amorphous In-Ga-Zn oxide (In:Ga:Zn = 1:3:2), Ga atom (bonded to 4 O; 3.79 Å from the defect) at an O vacancy holding two H (charge +2; as one H on metal and a hydroxyl; the missing O was bonded to 2 Ga and 1 Zn; nearest metals Ga at 1.9 Å, Ga at 2.0 Å, Zn at 2.9 Å, Ga at 3.3 Å and Ga at 3.3 Å); HSE06 on r2SCAN geometries (remark: such values missed their lab check; a learned potential made the glass); quadrupole coupling C_Q of ⁷¹Ga: -9.3 MHz
ZB gallium arsenide, point defect $\mathrm{C_{As}}$, charge -1, Td symmetry, local vibrational mode: the only one, 3-fold degenerate; r²SCAN; isotope shift of the harmonic wavenumber (¹³C in place of ¹²C at the defect's C): -20.7 cm-1
bare Mo(110), reaction C5H14NSi* + H2O → SiMe3(NMe2) + OH* at a full inhibitor layer of (dimethylamino)trimethylsilane (bound by SiMe3(NMe2) → SiC5H14N* + ½ H2; 2.0 per nm²), 1.54 nm² cell; rev-vdW-DF2//r2SCAN+rVV10 (remark: r2SCAN+rVV10 missed its lab check on layers' densities and losses; includes a rearrangement of the surface); activation barrier (from the adsorbed state): 0.52 eV
amorphous In-Ga mixed oxide with a molar In-to-Ga ratio of 1:1, O atom (bonded to 2 In and 2 Ga at 1.87 to 2.29 Å), melt-quench model no. 4, without defects; r²SCAN (remark: such values missed their lab check; a learned potential made the glass); quadrupole coupling C_Q of ¹⁷O: 3.10 MHz; field-gradient asymmetry η: 0.79
Si-alloyed polar Pca2₁ HfO$_2$ with Si on 6.25% of cation sites, in-plane lattice fixed to the polar phase's (001) plane at 0% biaxial strain, most stable orientation of this phase, one Hf$_{30}$Si$_2$O$_{64}$ special quasirandom structure; LDA (remark: not checked against measurements); shortest edge of the pseudocubic cell: 4.948 Å; middle edge of the pseudocubic cell: 4.970 Å; longest edge of the pseudocubic cell: 5.207 Å
reaction Mo(PF$_3$)$_6$(gas) + 2 SiH$_2$I$_2$(gas) ⟶ MoSi$_2$(solid) + 6 PF$_3$(gas) + 4 HI(gas); optB88-vdW//rev-vdW-DF2 (remark: this method missed its lab check, putting depositions too far uphill); electronic reaction energy: 4.51 eV; reaction free energy with each gas at 1 bar (200 °C): -1.07 eV; reaction free energy with each gas at 1 bar (300 °C): -2.11 eV; reaction free energy with each gas at 1 bar (400 °C): -3.13 eV
Al in place of Hf at the 180° domain wall on (010) in polar orthorhombic (Pca21) Hf0.5Zr0.5O2, with the tetragonal pattern reversed and the polar layers in register, which is locally Pbca, cations ordered in planes that alternate along c, charge -1, defect at (0, 0, 0) of the non-polar parent's cell, one defect per 53 Å² of wall; r2SCAN on r2SCAN+rVV10 geometries (remark: not checked against measurements; uncorrected for its images' field, which can attract the wall); binding energy to the wall (positive if they attract): 0.003 eV; size of its energy difference between the two domains: 0.014 eV
amorphous oxide with a metal composition of In:Ga:Zn = 4:1:1, O atom (of a hydroxyl; neighbours Zn at 1.99 Å (which has 5 O), Ga at 2.07 Å (5 O), In at 2.24 Å (6 O); H at 1.025 Å; 1.03 Å from the defect) at interstitial H (charge +1; as a hydroxyl; nearest metals Zn at 2.3 Å, In at 2.6 Å, Ga at 2.7 Å, In at 2.7 Å and In at 2.9 Å), broadening width 1 eV, energies corrected to reproduce the experimental peak in ZnO; r2SCAN with half a core hole (remark: such values missed their lab check; a learned potential made the glass; includes a lasting rearrangement of the glass); onset of the O K-edge absorption (where the cross-section reaches 0.25 Mb): 533.13 eV; centroid of the O K-edge absorption (over 528 to 548 eV): 540.50 eV; peak energy of the O K-edge absorption (1st of 3 peaks): 534.3 eV; peak energy of the O K-edge absorption (2nd of 3 peaks): 536.5 eV; peak energy of the O K-edge absorption (3rd of 3 peaks): 542.0 eV
W at the (11-21)[1-100] symmetric tilt grain boundary in hcp Ru, substituting for Ru, 2.39 solute atoms per nm²; r²SCAN; shortest W-Ru distance: 2.53 Å; Bader charge of the W solute: 0.92 e; expansion normal to the boundary, relative to the clean one: 0.02 Å
lone Mo adatom at a square-microfaceted A step on Cu(111); transition-state theory on r2SCAN+rVV10 (remark: this method missed its lab check on barriers; the adatom is metastable, as it's lower once it enters or rearranges the surface; only a scale, as the barrier is under 3 kT); rate per path of hopping on the terrace (25 °C): 1.9e+11 s⁻¹; rate per path of hopping on the terrace (100 °C): 2.7e+11 s⁻¹; rate per path of hopping on the terrace (250 °C): 4e+11 s⁻¹; rate per path of hopping on the terrace (400 °C): 5e+11 s⁻¹
Sb substituting for Si at the metastable form of the coincidence interface of Si-terminated NiSi2(111) with O-terminated α-quartz SiO2(0001), most stable site, one solute atom per 0.88 nm², matched at 7:4 surface cells, rotated by 19.1°, SiO2 strained by 2.4% and 2.4%; r²SCAN (remark: an idealized interface, with no sites tried inside the SiO2; the partner has distorted; the clean interface may be only metastable); shortest Sb-Ni distance from the solute: 2.53 Å; shortest Sb-Si distance from the solute: 2.86 Å; shortest Sb-O distance from the solute: 3.30 Å; Bader charge of the Sb solute: 0.25 e; Voronoi volume of the Sb solute: 25.0 Å³
Mg-doped polar orthorhombic Hf$_{0.5}$Zr$_{0.5}$O$_2$ (Pca2₁) with Mg on 3.12% of cation sites and charge-compensating vacancies on 1.56% of O sites, (001) film, -1% biaxial strain, Zr$_{16}$Hf$_{15}$MgO$_{63}$ SQS cell, homogeneous polarization switching with polar and spacer layers interchanged; HSE06 on r2SCAN+rVV10 geometries; calculated band gap (at the transition state): 5.53 eV
dissociation of adsorbed CH$_3$C(CH$_2$)N into adsorbed CH$_3$C(CH)N and H on the Al/Ni-terminated NiAl(110) surface; harmonic transition-state theory on rev-vdW-DF2 (remark: this method missed its lab check on barriers); log10 of the forward rate constant in s⁻¹ (200 °C): 7.2; log10 of the forward rate constant in s⁻¹ (300 °C): 8.2; log10 of the forward rate constant in s⁻¹ (400 °C): 9.0; log10 of the backward rate constant in s⁻¹ (300 °C, per site at unit coverages): 8.4
Cr adatom on free-standing monolayer 2H-WS$_2$; HSE06; most stable charge with Fermi level in mid gap: 1 e; highest stable charge: 1 e; lowest stable charge: 0.00 e
Ca-Zr co-doped wurtzite GaN with 8.33% Ca and 8.33% Zr on the cation sites, (0001) film, equibiaxial strain -2%, one SQS realization (Ga$_{40}$Ca$_4$Zr$_4$N$_{48}$), single polarization domain; r²SCAN (remark: not checked against measurements); elastic constant C11: 317 GPa; elastic constant C12: 151 GPa; elastic constant C13: 114 GPa; elastic constant C33: 331 GPa; elastic constant C44: 72 GPa
reduced-density amorphous InGaZnO$_4$ (ρ = 5.24 g cm⁻³), O atom (bonded to 1 Ga and 2 Zn at 1.79 to 1.96 Å), melt-quench model no. 1, without defects; LAK on r2SCAN geometries (remark: such values missed their lab check; a learned potential made the glass; the sign means little, as η is near 1); quadrupole coupling C_Q of ¹⁷O: 4.42 MHz
aqueous cleavage of the Si-O bond of Si(OH)3-OPO(OH)2 (a cluster model of phosphosilicate glass) by HF with H3O⁺, associative mechanism, 3 additional explicit waters, preformed etchant complex at 1 mol/L; PBE0-D3(BJ)/SMD//B3LYP-D4 (remark: this method missed its lab check; the change with temperature is unreliable); log10 of the Eyring rate per bond in s⁻¹ (80 °C, 1 mol/L of preassociated etchant): 6.7
gaseous Ru(CO)(PF3), name: carbonyl(trifluorophosphine)ruthenium; ωB97M-V//ωB97X-D3(BJ) (remark: not checked against measurements); anion vertical detachment energy: 2.30 eV
reaction [Ru(OH)$_3$(H$_2$O)$_3$](aq) ⇌ [Ru(OH)$_4$(H$_2$O)$_2$]⁻(aq) + H⁺(aq); PBE0-D3(BJ)/SMD//B3LYP-D4 with no outer waters and a literature proton hydration energy (remark: the same calculation in ωB97M-V/SMD missed its lab check; the method's mean absolute error on like measurements is 4.1 log units); pKa at 25 °C: 13.3
180° domain wall on (010) in polar orthorhombic (Pca21) HfO$_2$, -2% biaxial strain orthogonal to the polarization axis, tetragonal pattern maintained and polar layers in register; r2SCAN+rVV10 (remark: not checked against measurements); wall energy: 507.5 mJ/m²; barrier for the whole wall to move one step (with oxygen staying in its cation tetrahedron): 50.2 mJ/m²; field that removes the barrier for the whole wall to move at 0 K (with oxygen staying in its cation tetrahedron): 3.4 MV/cm; change in polarization across the wall (with oxygen staying in its cation tetrahedron): 120.4 μC/cm²; expansion across the wall: 10 pm
the aqueous cleavage of the Si-C bond of Si(OH)F2-CH3 (a cluster model of a low-k organosilicate) by HF2⁻, 3 further explicit waters, etchant at 1 mol/L, an alternative to the lowest path found, associative path; PBE0-D3(BJ)/SMD//B3LYP-D4 (remark: this method missed its lab check); Gibbs energy barrier at 25 °C (largest rise from the reactants or any minimum reached first): 140.5 kJ/mol
vitreous TiSi$_2$O$_6$, one H2 molecule; transition-state theory on r2SCAN+rVV10 (remark: not checked against measurements; a learned potential made the glass; uncertain by an order of magnitude or more; a real film may be far more permeable); log10 of the permeability in mol/(m s Pa) (dilute gas, 25 °C, median over 5 cells): -20.4; log10 of the permeability in mol/(m s Pa) (dilute gas, 200 °C, median over 5 cells): -17.6; log10 of the permeability in mol/(m s Pa) (dilute gas, 400 °C, median over 5 cells): -16.2; log10 of the permeability in mol/(m s Pa) (dilute gas, 900 °C, median over 5 cells): -14.7
isolated neutral F–Mg atom pair, state: lowest found, energy reference: free atoms; scalar-relativistic CCSD(T) (remark: not checked against measurements); interaction energy (0.9 Å apart): 46.43 eV; interaction energy (1 Å apart): 26.46 eV; interaction energy (1.1 Å apart): 13.35 eV; interaction energy (1.2 Å apart): 5.408 eV; interaction energy (1.3 Å apart): 0.718 eV; interaction energy (1.4 Å apart): -1.976 eV
anatase TiO$_2$(101) without adsorbates, ligand transfer O* + Hacac → O-H* + acac*, which hands acac to a top Ti atom (originally bonded to 5 O), lateral cell area of 1.55 nm²; ωB97M-V//r2SCAN+rVV10 (remark: not checked against measurements); adsorption energy before reaction (negative if bound): -1.36 eV; reaction energy (from the separated reactants to the product): -1.55 eV
the gas-phase dissociative electron attachment e⁻ + StBu → tBu + S⁻, parent molecule: tert-butanethiyl radical; B2GP-PLYP-D3(BJ)//ωB97X-D3(BJ) (remark: not checked against measurements); thermochemical threshold energy at 0 K: 0.87 eV
breaking of the Si-Sn bond in a cluster model of SiGeSn, Si(OH)$_3$-SnH$_3$, on reaction with F⁻ in the aqueous phase, plus 3 explicit H2O, etchant conc. 1 M, proceeding associatively; ωB97M-V/SMD//B3LYP-D4 (remark: this method missed its lab check); Gibbs energy of the reactant complex relative to the separated reactants (25 °C): 17.2 kJ/mol; Gibbs energy of the first transition state relative to the separated reactants (Si-F forms, 25 °C): 31.1 kJ/mol; Gibbs energy of the first intermediate relative to the separated reactants (adduct, 25 °C): 13.1 kJ/mol; Gibbs energy of the second intermediate relative to the separated reactants (with the bond broken and a new group on the center, 25 °C): -33.8 kJ/mol; Gibbs energy of the third transition state relative to the separated reactants (H transfer, 25 °C): 3.6 kJ/mol; Gibbs energy of the product complex relative to the separated reactants (25 °C): -63.6 kJ/mol
a-Ta$_2$O$_5$ slab with 4.7 surface OH per nm², MoF6 adsorbed, lateral cell area: 1.27 nm²; transition-state theory on r2SCAN+rVV10 (remark: not checked against measurements; includes a surface proton's move; one patch of a glass that a learned potential made; the slab has a lower form); Arrhenius activation energy of molecular desorption (250 °C): 1.54 eV; log10 of the prefactor of molecular desorption in s⁻¹ (250 °C): 18.0; log10 of the rate constant of molecular desorption in s⁻¹ (150 °C): -0.4; log10 of the rate constant of molecular desorption in s⁻¹ (250 °C): 3.1; log10 of the rate constant of molecular desorption in s⁻¹ (350 °C): 5.5; log10 of the rate constant of molecular desorption in s⁻¹ (450 °C): 7.2
amorphous oxide with a metal composition of In:Ga:Zn = 5:1:3, In atom (bonded to 5 O; to 6 O without the defect; 2.35 Å from the defect) at an O vacancy holding one H (charge +1; as H on metal; the missing O was bonded to 3 In and 1 Ga; nearest metals Ga at 1.8 Å, In at 2.2 Å, In at 2.3 Å, In at 2.3 Å and In at 3.4 Å); r²SCAN (remark: not checked against measurements; a learned potential made the glass; without the cell's charged background, about 0.2 eV higher per unit of positive charge; with the core hole its sign may differ); initial-state In 1s binding-energy shift (relative to its element's mean in the defect-free film): 0.50 eV; initial-state In 1s binding-energy shift (relative to the same atom without the defect): 0.27 eV
gas-phase dissociative electron attachment e⁻ + 1,3,5-C6H3F3 → C6H2F3⁻ (SMILES Fc1[c]c(F)cc(F)c1) + H, parent molecule: 1,3,5-trifluorobenzene; PBE0-D3(BJ)//ωB97X-D3(BJ) (remark: not checked against measurements); thermochemical threshold energy at 0 K: 2.50 eV
methylated amorphous SiO$_2$ with 2.8 Si-CH$_3$/nm² and 1.4 OH/nm² (model of SiOCH), reaction [CHO2]* + Ru(tmm)(CO)3 → [CHO2]Ru(tmm)(CO)2* + CO (Ru(tmm)(CO)3 = tricarbonyl(trimethylenemethane)ruthenium) at a full inhibitor layer of HCOOH (bound by HCOOH + OH* → CHO2* + H2O; 1.4 per nm²), lateral cell area: 1.45 nm²; r2SCAN+rVV10 (remark: not checked against measurements; one patch of a glass that a learned potential made; the slab may have a lower form); reaction energy (from the separated reactants to the adsorbed products): 1.07 eV; reaction energy (from the separated reactants to the separated products): 1.15 eV
gas-phase electron-impact dissociative ionization AlBrI + e⁻ → I⁺ + AlBr + 2e⁻; B2GP-PLYP-D3(BJ)//ωB97X-D3(BJ) (remark: not checked against measurements); thermochemical threshold energy at 0 K: 11.91 eV
4H-silicon carbide, point defect $\mathrm{N_{i}}$, spin-polarized, total moment 1 μB at charge state 0 and 0 μB at charge state -1, not the lowest-energy structure but a metastable one at charge state -1; r²SCAN (remark: such values missed their lab check); emission width at 0 K (hole capture at charge -1): 0.49 eV